## orthorhombic SrPt₅Sb₂ (space group Immm)
r2SCAN results
reflectance at a wavelength of 450 nm: 45 %
reflectance at a wavelength of 550 nm: 54 %
reflectance at a wavelength of 633 nm: 57 %
reflectance at a wavelength of 650 nm: 57 %

## monoclinic Nb₅V₂Mo₅ (space group C2/m)
r2SCAN results
enthalpy of formation: -0.1 eV per atom

## tetragonal Sc₅HfAl₄ (space group P4/mmm)
r2SCAN results
DOS(EF) (with SOC): 0.62 per eV per atom
cohesive energy Ec including the spin-orbit interaction: 4.41 eV per atom

## CsLiPbBr4 (space group P21/m)
r²SCAN+rVV10 results
cell volume per atom: 33 Å³/atom